Computed values

With HISS, we obtain for a C dangling bond (backed by three Si, a C adatom on the hollow site) near the interface of SiO2 on the polar faces of 4H-SiC (model 4) (0.5 Å into the amorphous SiO2 from interface 1, the Si face, (0001), of 4H-SiC against SiO2, total charge 0, reaction: C• + H2 → C-H + H) (remark: one path at one site in one model; the released atom ends up bonded, not free; the same calculation in HSE06 missed its lab check) a forward activation energy of 0.51 eV, a reverse reaction barrier of 3.05 eV and a ΔE_rxn of -2.54 eV.

With HSE06 hybrid DFT, we obtain for a regular O atom near the interface of amorphous HfO2 on amorphous In3GaZn2O8 (1.6 Å into the amorphous In3GaZn2O8 from interface 2, total charge +1, reaction: O-H → H on another O, sought towards the channel's middle) (remark: one path at one site in one model; a doubtful saddle; no saddle lies above both ends; the reactants have a lower arrangement; not checked against measurements) a forward activation energy of 0.31 eV.

Calculations on a regular O atom near the interface of amorphous HfO2 on amorphous InGaZn4O7 (4.0 Å into the amorphous InGaZn4O7 from interface 1, total charge +1, reaction: O-H → H on another O, sought towards the channel's middle) with r2SCAN meta-GGA (remark: one path at one site in one model; not checked against measurements) yield a forward activation energy of 0.83 eV, a reverse reaction barrier of 1.16 eV and a ΔE_rxn of -0.33 eV.

With HSE06 hybrid DFT, we obtain for an N vacancy near the interface of Si3N4 on the polar faces of GaN (3.3 Å into the GaN from interface 2, the N face, (000-1), of GaN against Si3N4, total charge +2, reaction: H in the N vacancy → the vacancy + H on a nearby anion) (remark: one path at one site in one model; a higher saddle may be missing; not checked against measurements) a forward activation energy of 1.62 eV and a reverse reaction barrier of 2.27 eV.